First-principles data

α-cristobalite SiO2(101) with 4.9 × 10¹⁴ NH2 cm⁻², etch step (*O)2SiF2 + HCl(g) → (*O)SiClF2 + *OH (HCl breaking the Si-O back bond; once the site has reacted with 1 HF), 1.63 nm² surface cell; transition-state theory on rev-vdW-DF2//r²SCAN+rVV10 (remark: r2SCAN+rVV10 missed its lab check on barriers; the surface is metastable, as it has a lower form); log10 of the rate of crossing the barrier in s⁻¹ (from the gas at 1 Torr, per free site, 25 °C) -14.1; log10 of the rate of crossing the barrier in s⁻¹ (from the gas at 1 Torr, per free site, 250 °C) -7.2; log10 of the rate of crossing the barrier in s⁻¹ (from the gas at 1 Torr, per free site, 600 °C) -3.4